Computed values

Compound, Symmetry, Functional, Volume per atom [A^3/atom]
trigonal Pt2ZnGe2, P-3m1, r²SCAN, 17